| Formula | Symmetry | Case | Method | Lattice constant a [Å] | Lattice constant c [Å] | Mean distance from the doped site to its 9 nearest neighbours [Å] | Change in volume per atom [%] |
|---|---|---|---|---|---|---|---|
| GaLa2Ni2 | P4/mbm | substitutional Fe on the Ni site, 1 of 12 replaced | r2SCAN | 7.355 | 3.903 | 2.841 | -0.087 |